DFT results

Formula & Case & Method & Remark & O 1s binding energy (referenced to the vacuum level of the adsorbate-free surface, calibrated to one measured line) [eV] & Oxygen 1s core-electron binding energy shift (ΔCEBE) from the same level in the substrate [eV] \\
\hline
α-cristobalite SiO$_{2}$ (101) with silanol number α$_{OH}$ = 4.9 nm⁻² (single silanols) & O atom (in C5H13OSi; bonded to C and Si; accepting 2 H bonds from O) of the adsorbed product of the step O-SiMe2(NMe2)* + iPrOH → O-SiMe2(OiPr)* + HNMe2 (earlier: SiMe2(NMe2)2 binds at O-H and loses NMe2 as HNMe2), adsorption density 0.61 nm⁻² & PBEsol ΔSCF on r2SCAN+rVV10 geometries & its lab check passed, but had no case like this; the product may have lower forms & 538.19 & 0.25 \\